ωB97M-V without VV10//ωB97X-D3(BJ) run on gaseous GeMe3(NHtBu), name: (tert-butylamino)trimethylgermane (remark: not checked against measurements) finished: mean static electronic polarizability = 18.9 Å³
ωB97M-V without VV10//ωB97X-D3(BJ) run on gaseous NiH(dmap), name: (1-dimethylamino-2-propoxo)hydridonickel (remark: not checked against measurements) finished: mean static electronic polarizability = 15.4 Å³
ωB97M-V without VV10//ωB97X-D3(BJ) run on gaseous GeBrI2, name: bromodiiodogermyl radical (remark: not checked against measurements) finished: mean static electronic polarizability = 19.5 Å³
ωB97M-V without VV10//ωB97X-D3(BJ) run on gaseous BF3(SMe2), name: (dimethyl sulfide)trifluoroboron (remark: not checked against measurements) finished: mean static electronic polarizability = 9.46 Å³
ωB97M-V without VV10//ωB97X-D3(BJ) run on gaseous CoCl2(NH2), name: amidodichlorocobalt (remark: not checked against measurements) finished: mean static electronic polarizability = 12.7 Å³
ωB97M-V without VV10//ωB97X-D3(BJ) run on gaseous Ru(O)H2, name: dihydridooxoruthenium (remark: not checked against measurements) finished: mean static electronic polarizability = 6.44 Å³
ωB97M-V without VV10//ωB97X-D3(BJ) run on gaseous ScCl3(NCMe), name: (acetonitrile)trichloroscandium (remark: not checked against measurements) finished: mean static electronic polarizability = 15.8 Å³
ωB97M-V without VV10//ωB97X-D3(BJ) run on gaseous InH(NH2), name: amidohydridoindium (remark: not checked against measurements) finished: mean static electronic polarizability = 8.38 Å³
ωB97M-V without VV10//ωB97X-D3(BJ) run on gaseous Ru(NMe2), name: (dimethylamido)ruthenium (remark: not checked against measurements) finished: mean static electronic polarizability = 12.9 Å³
ωB97M-V without VV10//ωB97X-D3(BJ) run on gaseous HfH(NMe2)3, name: tris(dimethylamido)hydridohafnium (remark: not checked against measurements) finished: mean static electronic polarizability = 22.4 Å³
ωB97M-V without VV10//ωB97X-D3(BJ) run on gaseous RhCp, name: (cyclopentadienyl)rhodium (remark: not checked against measurements) finished: mean static electronic polarizability = 12.7 Å³
ωB97M-V without VV10//ωB97X-D3(BJ) run on gaseous CoCp(CO), name: carbonyl(cyclopentadienyl)cobalt (remark: not checked against measurements) finished: mean static electronic polarizability = 14.4 Å³
ωB97M-V without VV10//ωB97X-D3(BJ) run on gaseous AlMe3(SMe2), name: (dimethyl sulfide)trimethylaluminium (remark: not checked against measurements) finished: mean static electronic polarizability = 17.0 Å³
ωB97M-V without VV10//ωB97X-D3(BJ) run on gaseous Ir(MeCp)(C4H6), name: (butadiene)(methylcyclopentadienyl)iridium (remark: not checked against measurements) finished: mean static electronic polarizability = 21.3 Å³
ωB97M-V without VV10//ωB97X-D3(BJ) run on gaseous Sn(NH2)3, name: triamidotin (remark: not checked against measurements) finished: mean static electronic polarizability = 11.6 Å³
ωB97M-V without VV10//ωB97X-D3(BJ) run on gaseous AlMe2(SiMe3), name: dimethyl(trimethylsilyl)aluminium (remark: not checked against measurements) finished: mean static electronic polarizability = 18.4 Å³